formula  symmetry  functional  remark  electron effective mass [electron masses]
LaMnBiO6  P312  MS0  not the ground state  0.64
Zn2HfO4  Fd-3m  vdW-DF3-opt2  -  0.33
PtSnZrS6  No. 8  LDA  -  0.97
PdYAs  No. 216  TM  -  0.41
magnesium fluorotitanate  No. 12  PBEsol  doubtful  5.86
lithium tellurite  No. 150  r2SCAN+D3(BJ)  -  1.31
ThHfBr8  No. 119  EV93  -  1.85
Sn2Al4TeS  No. 82  OFR2  -  0.15
NaLi3Be2S4  Cm  PBEsol  doubtful  0.79
AlInMgSe2S2  No. 5  PBEsol  -  0.23
MgSc2Se4  No. 160  LDA  -  1.12
Fe2KIO6  No. 146  PBEsol+SOC  doubtful  6.00
Zn2Pb2MgSe5  No. 119  r²SCAN  -  1.41
AuSbSe2  No. 166  r²SCAN  -  0.20
KAsF4  C2  r²SCAN  -  1.69
AuRb2CsF4  No. 44  r2SCAN+D3(BJ)  -  0.82
RuLiBr4  No. 82  PBEsol+SOC  doubtful  3.91
Li6AsO5I  F-43m  vdW-DF2  -  0.55
SnSi4C5  No. 82  PBEsol  doubtful  0.31
NaRhTe2  P-3m1  TASK  doubtful  0.28
CsO4Br  No. 216  LDA  -  0.58
SrCaMgPSb  Cmc21  HSE06  -  0.32
Sc4S3O5  No. 8  r²SCAN  doubtful  1.27
CdCa3BaTe5  No. 8  HSE06  -  0.66
TiSi6C7  No. 160  PBEsol  -  1.11
Na2TlBiBr6  R3  vdW-DF-C09  -  1.20
AuLa2LiO2Se2  No. 115  AM05  -  0.24
AlAuS2  No. 166  PBEsol  -  0.30
ScCa2O3Cl  No. 129  LMBJ  -  0.99
Al5P2Sb3  I-4m2  PBEsol  -  0.19
Zn2CdMg2Te5  No. 119  r2SCAN+D4  -  0.15
Sr2CsO6I  No. 148  rMGGAC  -  0.60